* V2AuCu (P4/mmm): r2SCAN+SOC computed VBM–CBM gap 0.00 eV